First-principles data

derived from G₀W₀@HSE06 run on Cd2Zn2TeSe3 (space group C2) finished: band gap increase from HSE06 to G0W0 = 0.47 eV